C₂₄H₂₆N₄S₂ (P-1) by r2SCAN+rVV10 shifted to the HSE06 gap -> ideal solar cell efficiency for a 0.5 μm thick absorber with direct absorption only 3.8 %
Na₂PbUCl₈ (P2/m) by r2SCAN+U shifted to the HSE06 gap -> ideal solar cell efficiency for a 0.5 μm thick absorber with direct absorption only 1.2 %
C₁₆H₂₀S₂Si₂ (P2₁/c) by r2SCAN+rVV10 shifted to the HSE06 gap -> ideal solar cell efficiency for a 0.5 μm thick absorber with direct absorption only 3.5 %
Fe₂Al₉Si₄O₂₄ (C2/m) by r2SCAN+U shifted to the HSE06 gap -> ideal solar cell efficiency for a 0.5 μm thick absorber with direct absorption only 2.1 %
K₂Fe₂Cl₇ (C2/m) by r2SCAN+U+rVV10 shifted to the HSE06 gap -> ideal solar cell efficiency for a 0.5 μm thick absorber with direct absorption only 6.8 %
NaV2O5 (Pmmn) by r2SCAN+U shifted to the HSE06 gap -> ideal solar cell efficiency for a 0.5 μm thick absorber with direct absorption only 16.9 %